Calculated properties

formula  space group  theory  remark  result
KMg4As3  P4/mmm  r²SCAN+rVV10  -  magnetic moment 0.00 μ_B/atom
MgZn<sub>12</sub>  I4/mmm  a learned potential, quasi-harmonic to first order, on a structure that the potential relaxed and DFT didn't  -  mean linear thermal expansivity at room temperature calculated with a machine-learned force field (MLFF) 29.8 ×10⁻⁶ K⁻¹; average Grüneisen parameter at room temperature from a machine-learning potential 2.45; thermal pressure coefficient αK_T at room temperature (MLIP) 6.29 MPa/K; linear thermal expansion coefficient along the a axis at room temperature from a machine-learning potential 32.8 ×10⁻⁶ K⁻¹; α<sub>b</sub> (300 K, MLIP) 32.8 ×10⁻⁶ K⁻¹; linear thermal expansion coefficient α<sub>c</sub> at room temperature calculated with a machine learning interatomic potential 23.9 ×10⁻⁶ K⁻¹
Lu5NiPb3  P63/mcm  r2SCAN  -  magnetic moment 0.00 μ_B/atom
CeCoSi  P-62m  r2SCAN  -  ρ<sub>calc</sub> 7.61 g/cm³; decomposition energy ΔE<sub>d</sub> (compound minus competing phases) 102 meV atom⁻¹; cohesive energy of the solid 5.00 eV per atom; total DOS at the Fermi energy 0.43 per eV per atom
CsGeLaTe<sub>4</sub>  P2<sub>1</sub>  a switching path (energies and Berry phases in r²SCAN)  -  theoretical polarization switching field 10.1 MV/cm
Ga<sub>7</sub>Li<sub>5</sub>Pd<sub>4</sub>Zn<sub>2</sub>  P-3m1  r2SCAN  -  volume per atom 14.2 Å³ per atom
B<sub>3</sub>BeKN<sub>4</sub>  P-6m2  r2SCAN  -  volume per atom 13.6 Å³ per atom
orthorhombic N<sub>2</sub>SnZn  Pna2<sub>1</sub>  r2SCAN  -  calculated min. direct gap 0.53 eV
Hf<sub>2</sub>NSn MAX phase  -  PBE  -  calculated band gap 0.00 eV
Al<sub>2</sub>IrSi  P-3m1  r2SCAN  -  ΔH<sub>f</sub> -0.55 eV per atom
La2MgPtO6  P21/c  r2SCAN  -  volume per atom 12.5 Å³ per atom
B<sub>2</sub>CsNbO<sub>6</sub>  Pmn2<sub>1</sub>  r2SCAN  without LO-TO splitting  highest Γ-point phonon frequency 1525 cm^-1